- orthorhombic Al5Fe6Ga [Cmmm]: r2SCAN shear modulus 81 GPa, Young's modulus 204 GPa
- monoclinic Mg8N6Zn [C2/m]: r2SCAN formation energy -0.70 eV per atom
- cubic Ge7Sn(110) surface [P-43m]: r²SCAN+rVV10 surface energy 1.18 J/m²
- monoclinic NbO6ScSr2 [P21/c]: r2SCAN calculated band gap 3.52 eV
- orthorhombic ErGeNi [Pnma]: r2SCAN formation energy -0.86 eV per atom
- monoclinic GaNaP [C2/m]: the study of doping limits (r²SCAN, against HSE06's band edges) n-type doping limit below the conduction-band bottom 0.95 eV
- cubic TiW3 [Fm-3m], isolated Sc impurity: r2SCAN heat of solution of Sc 0.86 eV, heat of solution of Sc at saturation 0.86 eV, change of volume by one atom of Sc 4.8 Å³
- Na3BiO4 [P2/c]: r2SCAN formation energy -1.54 eV per atom; vs measured: formation enthalpy -291 kcal/mol (298 K)
- rock-salt LaTe [Fm-3m], (100) surface: r2SCAN work function 2.81 eV
- trigonal SSb2Y3 [P-3m1]: r2SCAN elongation of the equilibrium shape 1, flatness of the equilibrium shape 1, share of the equilibrium shape on its main form of face 100 %, mean surface energy of the equilibrium shape 0.561 J/m², formation energy of a 5 nm particle -1.508 eV per atom, sphericity of the equilibrium shape 0.81
- CaBi7Zr6O23(OH) [P1], no spin: r2SCAN volume 14.3 Å³ per atom
- GeSiS4 [I-4]: HSE06 calculated least direct gap 3.78 eV, calculated band gap with spin-orbit coupling 3.45 eV